r2SCAN on HSE06 geometries run on 4H-SiC, nearest-neighbor As_{Si}–Mg_{Si} pair, 4H polytype, charge +1, spin 1, on the hexagonal site of Si and the quasi-cubic site of Si, about Cs symmetry, nucleus: Mg with 4 C at 2.07 to 2.13 Å, part of the defect, 2.13 Å from the atom with the most spin finished: ²⁵Mg nuclear quadrupole coupling constant = -9.87 MHz, integrated spin magnetization in the atom's Voronoi volume = 0.095 electrons
RPBE run on Mn monomer on the bare WC(0001) surface with W termination, no chemical reaction with the support (remark: the same calculation in r2SCAN+rVV10 missed its lab check) finished: energy released on adsorbing a free atom from vacuum (positive if exothermic) = 2.56 eV
hybrid DFT (HSE06) run on cubic GaP, Ge_{P}, net spin moment: 1 μB for charge 0, 0 μB for charge -1 (remark: from an extrapolated curve; such barriers missed their lab check, and real ones can be far lower) finished: classical e⁻ capture barrier (CCD curve crossing, q_initial = 0) = 2.15 eV, classical hole-capture energy barrier from the crossing of the configuration-coordinate curves, initial charge -1 = 0.03 eV, non-radiative hole-capture barrier by Marcus theory, starting from charge state -1 = 0.01 eV
LAK on r2SCAN geometries run on amorphous multicomponent oxide with In, Ga and Zn cations in a mole ratio of 1:2:1, Ga atom (bonded to 4 O at 1.81 to 1.92 Å), sample 5, generated by quenching, no defect introduced (remark: such values missed their lab check; a learned potential made the glass) finished: C_Q(⁷¹Ga) = -12.1 MHz
DFT (r2SCAN) run on a-InGaZnO₄ (cooling rate 270 K/ps), O atom (bonded to 1 In, 1 Ga and 2 Zn; 3.18 Å from the defect) at an O vacancy with one H 4.6 Å away (charge +1; as H on metal; the missing O was bonded to 1 In and 3 Zn; the metals nearest to the vacant site are Zn at 1.9 Å, Zn at 2.3 Å, In at 2.6 Å, Zn at 2.9 Å and Ga at 3.2 Å) (remark: such values missed their lab check; a learned potential made the glass; includes a lasting rearrangement of the glass) finished: ¹⁷O C_Q = 2.64 MHz, EFG tensor asymmetry = 0.75
r2SCAN with a full core hole run on amorphous gallium zinc oxide with an atomic Ga:Zn ratio of 1:1, O atom (of a hydroxyl; neighbours Ga at 1.89 Å (which has 4 O), Ga at 1.92 Å (4 O); H at 0.982 Å; 0.98 Å from the defect) at interstitial H (charge +1; as a hydroxyl; nearest metals Ga at 2.4 Å, Ga at 2.5 Å, Ga at 2.6 Å, Zn at 2.9 Å and Zn at 3.1 Å), smeared by 1 eV, energy axis anchored to the peak position measured for ZnO (remark: not checked against measurements; a learned potential made the glass; includes a lasting rearrangement of the glass) finished: X-ray absorption cross-section σ at O K-edge peak 1 of 2 = 1.48 Mb, O K-edge XANES peak height (absolute cross section, 2nd of 2 peaks) = 1.37 Mb
DFT (r2SCAN) run on regular As-As bond with added H and F near the interface of Al2O3 on As-terminated In0.5Ga0.5As(001), top interface Al₂O₃/In₀.₅Ga₀.₅As(001) with As termination, no. 1, 1.2 Å on the In₀.₅Ga₀.₅As side (remark: one site in one model; one charge is only metastable; the defect moves or rebonds away from this site; includes a wider rearrangement of the stack; the same calculation in HSE06 missed its lab check) finished: ε(+2/+1) − E_VBM, In₀.₅Ga₀.₅As = 0.49 eV
r2SCAN+rVV10 run on initially clean Ru(101̄0) after adsorption of 8.7 F atoms per nm², removal of one surface atom as RuF5(g), 0.92 nm^2 surface supercell (remark: not checked against measurements; an upper bound; its electronic state is in doubt; r2SCAN+rVV10's magnetism here may be an artefact) finished: lowest removal energy found among the sites, with any ligands supplied by the surface = 7.86 eV
LC-ωPBE-D3(BJ)/SMD//B3LYP-D4 run on aqueous Ge-O scission with H₃PO₄ as the etching species (GeF₃-OSiH₃ cluster for SiGe oxide), 3 additional explicit water molecules, 1 M etchant, associative pathway, not the lowest path found (remark: this method missed its lab check; rough, as a constrained structure stands in for a saddle) finished: largest free energy barrier at 25 °C measured from the reactants or any preceding minimum = 51.9 kJ mol⁻¹
rev-vdW-DF2 run on Al(CH₃)F₂ adspecies on the Al termination of Ni₂Al₃(101̄1) finished: ΔE_ZPE upon adsorption = 0.01 eV, work-function difference between the surface with and without the adsorbate, one adsorbate per 1.21 nm² = 0.20 eV, highest harmonic vibrational frequency of the adsorbate = 3014 cm-1
DD-PBE0 on HSE06 geometries run on tetragonal GeO₂, Ag_{Ge}, charge -1, spin 1, about D2h symmetry, nucleus: Ge with 6 O at 1.82 to 1.93 Å, 2.91 Å from the atom with the most spin, mean of 2 alike (remark: the isotropic part lacks core polarization) finished: isotropic ⁷³Ge hyperfine constant = 5.22 MHz, anisotropic ⁷³Ge hyperfine coupling constant b (A∥ = a + 2b) = -0.06 MHz
hybrid DFT (HSE06) run on layer of (100)-oriented o-Hf₀.₅Zr₀.₅O₂ with an amorphous SiO₂ underlayer, added N atom (bonded to 2 O at 1.17 to 1.28 Å and 1 Si at 1.88 Å; 1.4 Å into the amorphous SiO2 from the interface) at an O vacancy with added N (charge +5; 1.4 Å into the amorphous SiO2 from the interface) in a stack (remark: one small model of the interface; the alloy is an ordered stand-in; includes a wider rearrangement of the stack; atoms move off their sites) finished: ground-state IAO charge of N = 0.35 e